Calculated properties

Compound & Symmetry & System & Functional & ΔE_sub [eV] \\
\hline
Al5N3O3 & Pmm2 & F atom occupying an O lattice site (2-fold site), 1 of 12 replaced & DFT-r2SCAN & 1.85 \\